Simulation summary

| Crystal | Space group | Method | Remark | Energy of mixing ΔE_mix (reference states: Ti2MoPt and Ta2MoPt, both in space group P4/mmm) [meV per atom] |
|---|---|---|---|---|
| Ta-Ti-Mo-Pt compound TaTiMoPt | I4/mmm, tetragonal | r²SCAN+SOC | doubtful: it includes the strain energy of another functional's geometry | -23.54 |